DFT (PBEsol) predicts that wurtzite BeS (space group P63mc) (+1% biaxial strain in the (0001) plane) has a lowest Γ-point phonon frequency excluding acoustic modes (imaginary reported as negative) of 162.3 cm⁻¹, an average lattice thermal conductivity at 300 K of 125.1 W/(m·K), a κL perpendicular to c at 300 K of 126.5 W/(m·K), a lattice thermal conductivity κL along c at 300 K of 122.2 W/(m·K) and an orientation-averaged phonon thermal conductivity at 300 K for isotopically pure material of 133.7 W/(m·K).